- TaOF2 (space group P4/mmm): DFT-PBEsol B0 153 GPa
- hexagonal NaNbTe₂ (space group P-6m2, #187): vdW-DF-cx B0 51 GPa
- SnMgSSe, sheet: vdW-DF-cx lowest Γ-point phonon frequency excluding acoustic modes (imaginary reported as negative) 32.05 1/cm
- O1-NiO2 (space group P-3m1), +0.8% uniaxial strain along [1-100]: optB88-vdW (remark: doubtful: it relaxed to a cell whose proportions differ from the given one's by over 8%) electron band mass 0.77 m_0
- monoclinic Ga₃BAs₄ (space group Cm, #8): DFT-r2SCAN B0 83 GPa
- aluminium: rSCAN mean density of states in a window of roughly ±0.2 eV centred on EF 0.370 states/eV per atom, avg. Fermi velocity vF 14.87 10⁵ m/s
- rhombohedral H₄MnP₃NS₆ (space group R3, #146): PBEsol+DMFT long-time d-shell moment in the paramagnet (maximum over sites) 4.809 Bohr magnetons, max. instantaneous d moment 4.830 Bohr magnetons
- orthorhombic TiCoSi (space group Pnma, #62), pressure: 2 GPa: DFT-r2SCAN V/N 13 Å³ per atom
- β-beryllium monoxide, under biaxial strain of +0.5% in the (001) plane: GW (G₀W₀@PBEsol) calculated Eg^dir 9.884 eV; vs expt.: unstrained BeO (P63mc): band gap = 10.4 eV
- orthorhombic CBr₄N₂S₃ (space group Pna2₁, #33), pressure: 1 GPa: HISS electron band mass 4.28 m_0
- rhombohedral CrTlF₆ (space group R-3, #148): DFT-PBEsol V/N 16 Å³ per atom
- β-gallium sesquiselenide (space group Cc, #9), -1% [001] uniaxial strain: DFT-r2SCAN calculated Eg^dir 1.602 eV; vs expt.: unstrained Ga2Se3 (β, Cc): band gap = 1.98 eV (300 K, electrical)